Simulation summary

We ran PBE on a two-dimensional (2D) nanosheet of ordered Hf0.5Ti0.5SeTe (uniaxially strained by +1.5% along a shortest lattice vector, transverse dimensions unchanged) (remark: doubtful) and found that its density of states within about 0.2 eV of the Fermi energy is 0.271 states/eV per atom.

When W4AlN5 (I4/m) (at 3 GPa) is calculated with PBE (remark: doubtful), the density of states within about 0.2 eV of the Fermi energy is 0.210 states/eV per atom.

When rock-salt LaSb (Fm-3m) (-2% biaxial strain in the (001) plane) is calculated with WC+SOC, the density of states within about 0.2 eV of the Fermi energy is 0.160 states/eV per atom and the average electron speed at the Fermi level is 4.672 10⁵ m/s.

We ran PBE on trigonal ordered W0.5Mo0.5N (P-3m1) (under uniaxial strain of +0.5% in the [0001] direction) and found that its density of states within about 0.2 eV of the Fermi energy is 0.455 states/eV per atom, its average electron speed at the Fermi level is 7.214 10⁵ m/s, its strain energy per atom is 0.483 meV atom⁻¹ and its tension-positive uniaxial stress is 3.315 GPa.

We ran PBEsol on tetragonal NbRu (P4/mmm) (uniaxial ε_[110] = +2.4%, ε_⊥ = 0) and found that its density of states within about 0.2 eV of the Fermi energy is 1.192 states/eV per atom, its average electron speed at the Fermi level is 4.471 10⁵ m/s and its tension-positive uniaxial stress is 7.449 GPa.

We ran PBEsol on orthorhombic FePd2Pt (Pmmm) (at the lattice parameters of FeCo2Pt) and found that its density of states within about 0.2 eV of the Fermi energy is 1.009 states/eV per atom, its average electron speed at the Fermi level is 3.291 10⁵ m/s, its spin polarization around the Fermi energy is -6.20 % and its highest spin magnetic moment among all atomic sites is 2.734 Bohr magnetons.

We ran PW91 on rhombohedral Cu2PF (R-3m) (at 6 GPa) and found that its density of states within about 0.2 eV of the Fermi energy is 0.293 states/eV per atom and its average electron speed at the Fermi level is 6.394 10⁵ m/s.

When rhombohedral CuSnO3 (R32) is calculated with r2SCAN, the density of states within about 0.2 eV of the Fermi energy is 0.501 states/eV per atom, the spin polarization around the Fermi energy is -100 % and the highest spin magnetic moment among all atomic sites is 0.653 Bohr magnetons.